Calculated properties

- hexagonal HfNi6Si4 in P-6m2: r2SCAN unscreened free-electron (Drude) plasma energy 3.14 eV, minimum unscreened plasma energy over polarizations 2.86 eV, energy of the lowest plasmon mode 19.54 eV, opaque-surface solar absorptance α_sol 48 %, fraction of daylight transmitted by a 10-nm-thick film 27 %, width of the energy range where the principal components of Re ε differ in sign 0.00 eV
- tetragonal LaMgIn5 in P4/mmm: r2SCAN unscreened free-electron (Drude) plasma energy 5.44 eV, energy of the lowest plasmon mode 11.51 eV, LSPR quality factor −ε′/ε″ (λ = 633 nm) 1.0, opaque-surface solar absorptance α_sol 25 %, fraction of daylight transmitted by a 10-nm-thick film 25 %, width of the energy range where the principal components of Re ε differ in sign 0.00 eV
- tetragonal Ni9PtGe2 in P4/mmm: r2SCAN unscreened free-electron (Drude) plasma energy 3.40 eV, minimum unscreened plasma energy over polarizations 3.01 eV, energy of the lowest plasmon mode 17.11 eV, LSPR quality factor −ε′/ε″ (λ = 633 nm) 0.53, opaque-surface solar absorptance α_sol 31 %, fraction of daylight transmitted by a 10-nm-thick film 21 %
- monoclinic Sr2RhAg in P21/m: r2SCAN unscreened free-electron (Drude) plasma energy 2.13 eV, minimum unscreened plasma energy over polarizations 1.75 eV, energy of the lowest plasmon mode 5.72 eV, LSPR quality factor −ε′/ε″ (λ = 633 nm) 0.08, opaque-surface solar absorptance α_sol 47 %, fraction of daylight transmitted by a 10-nm-thick film 33 %
- YZrRu4 in F-43m: r2SCAN unscreened free-electron (Drude) plasma energy 2.88 eV, energy of the lowest plasmon mode 10.38 eV, LSPR quality factor −ε′/ε″ (λ = 633 nm) 0.33, opaque-surface solar absorptance α_sol 30 %, fraction of daylight transmitted by a 10-nm-thick film 8 %, mean imaginary part of the interband dielectric function from 800 to 2500 nm 67
- tetragonal Mg8Zr in I4/mmm: r2SCAN unscreened free-electron (Drude) plasma energy 3.78 eV, minimum unscreened plasma energy over polarizations 3.14 eV, energy of the lowest plasmon mode 11.85 eV, LSPR quality factor −ε′/ε″ (λ = 633 nm) 0.54, opaque-surface solar absorptance α_sol 27 %, fraction of daylight transmitted by a 10-nm-thick film 14 %
- rhombohedral CaHfBi2 in R-3m: r2SCAN+rVV10 unscreened free-electron (Drude) plasma energy 2.51 eV, minimum unscreened plasma energy over polarizations 2.04 eV, energy of the lowest plasmon mode 14.21 eV, opaque-surface solar absorptance α_sol 56 %, fraction of daylight transmitted by a 10-nm-thick film 44 %, width of the energy range where the principal components of Re ε differ in sign 0.00 eV
- YIr3Al2 in P6/mmm: r2SCAN unscreened free-electron (Drude) plasma energy 4.80 eV, minimum unscreened plasma energy over polarizations 2.69 eV, energy of the lowest plasmon mode 10.48 eV, LSPR quality factor −ε′/ε″ (λ = 633 nm) 0.29, opaque-surface solar absorptance α_sol 36 %, fraction of daylight transmitted by a 10-nm-thick film 25 %
- Sc3Rh2Pd in P4/mmm: r2SCAN unscreened free-electron (Drude) plasma energy 4.99 eV, minimum unscreened plasma energy over polarizations 4.06 eV, energy of the lowest plasmon mode 11.08 eV, LSPR quality factor −ε′/ε″ (λ = 633 nm) 0.47, opaque-surface solar absorptance α_sol 40 %, fraction of daylight transmitted by a 10-nm-thick film 47 %
- orthorhombic LaNi2ZnAl4 in Immm: r2SCAN unscreened free-electron (Drude) plasma energy 4.71 eV, minimum unscreened plasma energy over polarizations 4.10 eV, energy of the lowest plasmon mode 14.37 eV, opaque-surface solar absorptance α_sol 41 %, fraction of daylight transmitted by a 10-nm-thick film 24 %, width of the energy range where the principal components of Re ε differ in sign 0.00 eV
- rhombohedral BaSrZnAl in R3m: r2SCAN+rVV10 unscreened free-electron (Drude) plasma energy 2.39 eV, minimum unscreened plasma energy over polarizations 1.60 eV, energy of the lowest plasmon mode 9.29 eV, LSPR quality factor −ε′/ε″ (λ = 633 nm) 0.83, opaque-surface solar absorptance α_sol 42 %, fraction of daylight transmitted by a 10-nm-thick film 52 %
- rhombohedral CaPd2Au in R-3m: r2SCAN unscreened free-electron (Drude) plasma energy 3.64 eV, minimum unscreened plasma energy over polarizations 3.44 eV, energy of the lowest plasmon mode 7.85 eV, LSPR quality factor −ε′/ε″ (λ = 633 nm) 0.35, opaque-surface solar absorptance α_sol 40 %, fraction of daylight transmitted by a 10-nm-thick film 28 %
- tetragonal YAu6Si2 in P4/mmm: r2SCAN unscreened free-electron (Drude) plasma energy 5.27 eV, minimum unscreened plasma energy over polarizations 5.15 eV, energy of the lowest plasmon mode 12.29 eV, LSPR quality factor −ε′/ε″ (λ = 633 nm) 0.46, opaque-surface solar absorptance α_sol 36 %, fraction of daylight transmitted by a 10-nm-thick film 31 %
- HfFePtAl in F-43m: r2SCAN unscreened free-electron (Drude) plasma energy 3.32 eV, energy of the lowest plasmon mode 16.67 eV, opaque-surface solar absorptance α_sol 50 %, fraction of daylight transmitted by a 10-nm-thick film 31 %, mean imaginary part of the interband dielectric function from 800 to 2500 nm 30
- rhombohedral Mg2Pd3Al2 in R-3m: r2SCAN unscreened free-electron (Drude) plasma energy 5.77 eV, minimum unscreened plasma energy over polarizations 5.27 eV, energy of the lowest plasmon mode 15.65 eV, LSPR quality factor −ε′/ε″ (λ = 633 nm) 1.2, opaque-surface solar absorptance α_sol 30 %, fraction of daylight transmitted by a 10-nm-thick film 37 %
- monoclinic ZrPdZn11 in C2/m: r2SCAN unscreened free-electron (Drude) plasma energy 5.03 eV, minimum unscreened plasma energy over polarizations 4.40 eV, energy of the lowest plasmon mode 12.99 eV, LSPR quality factor −ε′/ε″ (λ = 633 nm) 0.15, opaque-surface solar absorptance α_sol 36 %, fraction of daylight transmitted by a 10-nm-thick film 23 %